Computed values

Compound & Symmetry & Method & Electrical resistivity of a square nanowire 8 nm wide at room temperature [μΩ·cm] \\
\hline
Zr$_{6}$CoSb$_{2}$ & P-62m & DFT (PBEsol) & 28.8 \\
La$_{2}$Ni$_{2}$I & P2$_{1}$/m & DFT (PBEsol) & 116.5 \\
CoNiP & P4/nmm & DFT (PBEsol) & 53.1 \\
Zr$_{2}$SbP & P6$_{3}$/mmc & DFT (PBEsol) & 65.3 \\
Zr$_{6}$PdSb$_{2}$ & P-62m & DFT (PBEsol) & 26.3 \\
YThB2N2 & Amm2 & DFT (PBEsol) & 15.4 \\
FeB-type TiB & - & DFT (PBEsol) & 14.4 \\
LiAu$_{2}$ & Immm & DFT (PBEsol) & 7.5 \\
MgIr2Al & Fm-3m & DFT (PBEsol) & 10.4 \\
LaMgPd & P-62m & DFT (PBEsol) & 53.8 \\
LiIn$_{2}$ & Cmcm & DFT (PBEsol) & 24.0 \\
Ca$_{2}$Pd$_{2}$Cd & Immm & DFT (PBEsol) & 14.4 \\
LiSn & I2$_{1}$3 & DFT (PBEsol) & 28.5 \\
NiCuZn & Pmm2 & DFT (PBEsol) & 12.2 \\
C14 CaMg$_{2}$ & - & DFT (PBEsol) & 22.6 \\
YPaPt$_{4}$ & I4mm & DFT (PBEsol) & 20.7 \\
SrPtP & P63/mmc & DFT (PBEsol) & 32.2 \\
ThMgGe & I4/mmm & DFT (PBEsol) & 32.8 \\
L12 HfAl$_{3}$ & - & DFT (PBEsol) & 18.2 \\
Na$_{2}$Tl & Cmcm & DFT (PBEsol) & 37.5 \\
C15 KBi$_{2}$ & - & DFT (PBEsol) & 46.5 \\
ZrSi2-type TiGe$_{2}$ & - & DFT (PBEsol) & 39.2 \\
Ca$_{2}$Pd$_{3}$Si & R-3m & DFT (PBEsol) & 20.0 \\
ScPd$_{5}$H$_{4}$ & C2 & DFT (PBEsol) & 30.5 \\
PdCuAuZn & Pmmm & DFT (PBEsol) & 18.0 \\
SrGa$_{2}$ & P6/mmm & DFT (PBEsol) & 41.6 \\
CaZr$_{2}$N$_{3}$ & P-3m1 & DFT (PBEsol) & 47.0 \\
Li$_{2}$Al$_{5}$H & R-3m & DFT (PBEsol) & 13.2 \\
PdAg$_{2}$ & I4/mmm & DFT (PBEsol) & 11.4 \\
Hf$_{4}$InC$_{2}$S & P-6m2 & DFT (PBEsol) & 30.3 \\
Sr4Pt4SiP3 & R3 & DFT (PBEsol) & 217.2 \\
Sr$_{2}$AgO$_{2}$I$_{2}$ & I4/mmm & DFT (PBEsol) & 63.2 \\